DFT results

formula  space group  method  result
NaTl2Sn  I4/mmm  r2SCAN  ΔE vs. competing phases 42 meV atom⁻¹; total DOS at the Fermi energy 0.40 per eV per atom
HgCd3Se4  C2/m  r2SCAN+rVV10  ΔE vs. competing phases 105 meV atom⁻¹
TeO2 (tellurium dioxide)  P-42_1m, no. 113  r2SCAN  ΔE vs. competing phases 7 meV atom⁻¹
BaPbF6  C2/m  r2SCAN+rVV10  ΔE vs. competing phases 30 meV atom⁻¹
LiAuS  Cmme, no. 67  vdW-DF-cx  ΔE vs. competing phases 23 meV atom⁻¹
TlBa2PaO6  C2/m, no. 12  r2SCAN  ΔE vs. competing phases -38 meV atom⁻¹
RbBiMo2O8  Pccm  r2SCAN+rVV10  ΔE vs. competing phases 10 meV atom⁻¹
PdTl3I  Pm-3m, no. 221  r2SCAN+rVV10  ΔE vs. competing phases 35 meV atom⁻¹; total DOS at the Fermi energy 0.20 per eV per atom
HgReO4 (mercury(I) perrhenate)  P-1, no. 2  r2SCAN+rVV10  ΔE vs. competing phases -26 meV atom⁻¹
LaTaF8  P-42m, no. 111  r2SCAN  ΔE vs. competing phases 12 meV atom⁻¹
LiGe2N3  Imm2, no. 44  r2SCAN+rVV10  ΔE vs. competing phases 31 meV atom⁻¹
CaYb2Ga2H2  I4/mmm, no. 139  r2SCAN  ΔE vs. competing phases 15 meV atom⁻¹; total DOS at the Fermi energy 0.64 per eV per atom